r2SCAN meta-GGA predicts that Fe on Pb's site in PbZrO3 (Pbam) (on the 4g site with 4 O neighbours at a mean 2.50 Å) has an on-site magnetic moment of Fe in the +3 charge state, integrated over the PAW sphere of 2.90 μB, an on-site magnetic moment of Fe in the +2 charge state, integrated over the PAW sphere of 3.06 μB, an on-site magnetic moment of Fe in the +1 charge state, integrated over the PAW sphere of 2.72 μB, an on-site magnetic moment of Fe in the 0 charge state, integrated over the PAW sphere of 3.57 μB, an on-site magnetic moment of Fe in the -1 charge state, integrated over the PAW sphere of 3.00 μB and an on-site magnetic moment of Fe in the -2 charge state, integrated over the PAW sphere of 2.33 μB.